{"formula": "Hf1 O8 Sn3", "sg": "#115", "xc": "SevenNet-0 (machine-learned potential)", "volume [Å³ per atom]": 11.8}